First-principles data

formula, space group, theory, permittivity at 633 nm (ε1), permittivity at 633 nm (ε2)
orthorhombic LaBe3P3, "Pnma, no. 62", r²SCAN, 15, 3.3
Ti3Ta2MoB4, Amm2, r²SCAN, 6.7, 25
tetragonal Pd5Au4In, "P4/mmm, no. 123", r²SCAN, -9.9, 16
orthorhombic Ti5Ru6Sb, "Immm, no. 71", r²SCAN, 17, 30
PdIn4, I4/mmm, r²SCAN, -24, 23
tetragonal TmNi2Si2, "I4/mmm, no. 139", r²SCAN, -2.2, 9.8
tetragonal Pd9PtGa2, "P4/mmm, no. 123", r²SCAN, -12, 19
Sr2RuTaO6, Fm-3m, r²SCAN, 5.2, 0.06
tetragonal Y4In2O, "I4/mmm, no. 139", r²SCAN, -2.1, 14
Y2GaSn2, C2/m, r²SCAN, 6.1, 20
tetragonal Mg5ZnIn, "P4/mmm, no. 123", r²SCAN, -27, 18
orthorhombic La4As3F, "Cmmm, no. 65", r2SCAN+rVV10, 7.1, 3.7
tetragonal Pd7AuP2, "I4/mmm, no. 139", r²SCAN, -4.1, 14
orthorhombic Y2RhB6, "Pbam, no. 55", r²SCAN, 7.6, 15
ZrFeZn4, F-43m, r²SCAN, -0.74, 22
Sr2Pt3Zn4In, P-4m2, r²SCAN, -9.2, 18
tetragonal HfPtCu, "I4mm, no. 107", r²SCAN, 10, 13
tetragonal ScCuGa5, "P4/mmm, no. 123", r²SCAN, -8.3, 32
SmCoGa5, P4/mmm, r²SCAN, 7.9, 25
hexagonal TaMoSe2S2, "P-6m2, no. 187", r2SCAN+rVV10, 13, 4.0
tetragonal Cu2FeGa, "P4/mmm, no. 123", r²SCAN, -14, 37
Y5Rh6In, Immm, r²SCAN, -3.5, 11
rhombohedral Ag3Al4, "R-3m, no. 166", r²SCAN, -26, 27
cubic La3TlC, "Pm-3m, no. 221", r²SCAN, 0.77, 19